Task: estimate the PBEsol result for LiV2O4 (Fd-3m, #227) (initial structure: Imma) (remark: doubtful: it includes the strain energy of another functional's geometry).
Answer: total-energy difference E − E_P21/m -47.28 meV/atom

Q: What does LDA give for molybdenum trioxide (Cmcm, #63) (remark: doubtful: it includes the strain energy of another functional's geometry)?
A: The total-energy difference E − E_P21/m is 20.03 meV/atom.

Task: estimate the r2SCAN+rVV10 result for 2H-molybdenum ditelluride (P6_3/mmc, #194) (remark: doubtful: it includes the strain energy of another functional's geometry).
Answer: total-energy difference E − E_P21/m -15.46 meV/atom

Task: estimate the EAM (force field) result for B2 WMo (Pm-3m, #221).
Answer: total-energy difference E − E_P21/m 12.05 meV/atom

Task: estimate the PW91 result for MoAg (R-3m, #166) (remark: doubtful: it includes the strain energy of another functional's geometry).
Answer: total-energy difference E − E_P21/m 114.5 meV/atom